Simulation summary

According to DFT-r2SCAN, InTaS2 (P-6m2) has an ε<sub>2</sub>^inter(0.5 eV) of 45, an ε<sub>2</sub>^inter(0.75 eV) of 39, an ε<sub>2</sub>^inter(1 eV) of 33, an ε<sub>2</sub>^inter(1.25 eV) of 12, an ε<sub>2</sub>^inter(1.5 eV) of 5.6 and an ε<sub>2</sub>^inter(2 eV) of 10. At the DFT-r2SCAN level, GdNiSi2 (Cmcm) shows an unscreened plasma energy of the conduction electrons of 4.54 eV, a minimum unscreened plasma energy over polarizations of 3.52 eV, a ħω of the lowest plasmon of 16.84 eV, a solar-weighted absorptance of an optically thick sample of 46 %, a T<sub>vis</sub> of a 10 nm film of 28 % and a spectral width of the hyperbolic regime of 0.00 eV. At the r2SCAN+rVV10 level, MnNpSn<sub>2</sub>S<sub>5</sub> (Cmc2<sub>1</sub>) shows a Mn spin moment magnitude (with SOC) of 4.06 Bohr magnetons and a Np spin moment magnitude (with SOC) of 2.77 Bohr magnetons. At the r2SCAN+U level, CoAs<sub>2</sub>Te<sub>2</sub>O<sub>10</sub> (P-1) shows a 5s orbital population per Te atom (occupied states) of 1.5, a Te 5s-band center vs. VBM (occupied states) of -8.75 eV, a 5p orbital population per Te atom (occupied states) of 1.8, a Te 5p-band center vs. VBM (occupied states) of -5.07 eV, a 2p orbital population per O atom (occupied states) of 5.0 and an O 2p-band center vs. VBM (occupied states) of -3.38 eV. At the r2SCAN+rVV10 level, HgScTc2O8 (P-3m1) shows a Tc spin moment magnitude (with SOC) of 0.16 Bohr magnetons and a net spin moment with SOC of 0.84 μB per formula unit. According to DFT-r2SCAN, RhPt<sub>3</sub>Al (Cmcm) has an average Bader volume of Rh of 15.3 Å3, an average Bader volume of Pt of 17.5 Å3 and an average Bader volume of Al of 5.0 Å3. According to DFT-r2SCAN, Hf<sub>6</sub>IrSn<sub>2</sub> (P-62m) has a CIELAB lightness of 77, a CIE 1976 a* coordinate of 0.00, a CIELAB b* of 4 and a C* (CIELAB color) of 4. At the DFT-r2SCAN level, La<sub>3</sub>In<sub>7</sub> (Cmmm) shows a 5p orbital population per In atom (occupied states) of 1.8 and a mean energy of the filled indium 5p states measured from the Fermi level of -2.30 eV.